DFT results

compound, space group, system, theory, result
L21 TiCu2Al, -, "Si_Al, 1 in 8", DFT (PBEsol), density of electronic states g(E) within roughly 0.4 eV on either side of the Fermi level 0.485 states/eV per atom
CdZn3Se3Te, R3m, "Ag substituting for Cd, 1 in 4", PET-MAD-S 1.6 (machine-learned potential), substitutional energy 1.37 eV